Simulation summary

DFT-r2SCAN predicts that a (110) slab of Sc4AsSe4 [I4/m] (terminated by Se over Sc and Se) has a surface energy of 0.95 J/m².

r²SCAN+U gives brannerite-type MnV2O6 [C2/m] an energy above hull of 0.0 meV/atom and a density of 4.13 g/cm³.

r²SCAN with HSE06 band edges predicts that W_{Sb} in NaBa4Sb3O12 [Im-3m] (remark: further charges may be stable) has a unpaired electrons (charge +1) of 0.00 and a unpaired electrons (charge 0) of 1.

r²SCAN with HSE06 band edges gives Cu vacancy in La3CuO2S3 [Pnma] (in the growth that favours it most) (remark: further charges may be stable) a formation energy with Fermi level at valence band top (charge +1) of 1.41 eV, a formation energy with Fermi level at valence band top (charge 0) of 0.85 eV and a formation energy with Fermi level at valence band top (charge -1) of 0.97 eV.